Simulation summary

When a (110)-oriented surface of Ba2AuCu (No. 225) (5.5 Å thick layer) is calculated with r²SCAN (remark: doubtful), the average DOS within approximately ±0.2 eV of the Fermi level is 0.950 states/eV per atom.